Simulation summary

compound	case	theory	remark	result
shorted thin-film capacitor of wurtzite-structured Zn0.67Mg0.33O(0001) with Al-terminated RhAl(001) as top and bottom electrodes	8 cation planes thick, ordered alloy with zigzag chains of the rarer cation, CsCl-type RhAl strained to fit the film, single domain, at the interface that the polarization points toward	r²SCAN+rVV10	not checked against measurements; the electrode is strained by up to 5.8%; an interface reacted; the film reconstructed here	areal density of contacts from the film's O to the electrode's Al 7.3 per nm²; shortest length of contacts from the film's O to the electrode's Al 1.78 Å; mean length of contacts from the film's O to the electrode's Al 1.81 Å; areal density of contacts from the film's Zn to the electrode's Al 7.3 per nm²; shortest length of contacts from the film's Zn to the electrode's Al 2.52 Å; mean length of contacts from the film's Zn to the electrode's Al 2.71 Å
a shorted capacitor of tetragonal (P4mm) PbTiO3 (001) on SrO-ended SrRuO3(001) and under Al(001)	17 cation planes thick, ending in TiO2, cubic perovskite SrRuO3 and fcc Al strained to fit the film, abrupt single-domain model, polarized away from the top interface, at the interface that the polarization points away from	r²SCAN+rVV10	not checked against measurements; an electrode reconstructed	areal density of contacts from the film's O to the electrode's Al 13.3 per nm²; shortest length of contacts from the film's O to the electrode's Al 1.84 Å; mean length of contacts from the film's O to the electrode's Al 1.84 Å; areal density of contacts from the film's Ti to the electrode's Al 26.6 per nm²; shortest length of contacts from the film's Ti to the electrode's Al 3.00 Å; mean length of contacts from the film's Ti to the electrode's Al 3.00 Å